amorphous InGaZnO$_4$, In atom (with a share of the trapped electrons; neighbours O at 2.17, 2.19, 2.26, 2.37 and 2.55 Å; nearest metal Ga at 2.79 Å; 3.07 Å from the defect) at interstitial H (charge -1; as a hydroxyl; nearest metals Ga at 2.6 Å, Zn at 2.6 Å, Zn at 2.8 Å, In at 2.9 Å and In at 3.1 Å) | HSE06 on r2SCAN geometries (remark: such values missed their lab check, which had only other elements; a learned potential made the glass; metals trap two of the electrons, and in HSE06 such forms are almost never as stable as charge +1) | quadrupole coupling C_Q of ¹¹⁵In: -240 MHz | field-gradient asymmetry η: 0.87
amorphous In2O3, In atom (bonded to 7 O at 2.18 to 2.64 Å), defect-free, quenched sample 2 | r2SCAN with semicore states (remark: such values missed their lab check, which had only other elements; a learned potential made the glass) | quadrupole coupling C_Q of ¹¹⁵In: 139 MHz
amorphous ternary oxide containing indium and zinc in a mole ratio of 1 to 5, In atom (neighbours O at 2.12, 2.16, 2.19 and 2.32 Å; H at 1.82 Å; nearest metal Zn at 3.06 Å; 1.82 Å from the defect) at an O vacancy holding one H (charge +1; as H on metal; the missing O was bonded to 3 In; nearest metals In at 2.1 Å, In at 2.2 Å, In at 2.9 Å, In at 3.5 Å and Zn at 3.6 Å) | r2SCAN (remark: such values missed their lab check, which had only other elements; a learned potential made the glass) | quadrupole coupling C_Q of ¹¹⁵In: 288 MHz | field-gradient asymmetry η: 0.68
amorphous In-Ga-Zn-O (In:Ga:Zn = 2:1:3), In atom (bonded to 5 O at 2.08 to 2.37 Å), pristine, quenched model 2 | r2SCAN (remark: such values missed their lab check, which had only other elements; a learned potential made the glass) | quadrupole coupling C_Q of ¹¹⁵In: -255 MHz | field-gradient asymmetry η: 0.21